{"compound": "rutile titanium(IV) oxide", "space_group": "P42/mnm, #136", "system": "Al_Ti-V_O pair, charge 0, spin 1/2, about C1 symmetry, nucleus: Ti with 6 O at 1.86 to 2.04 Å, 2.8 Å from the atom with the most spin", "method": "DFT-HSE06", "remark": "hardly checked against measurements for such a metal; the orbital term is left out, and may be large", "titanium-47 axial hyperfine parameter b, defined by A∥ = a + 2b [MHz]": 2.07}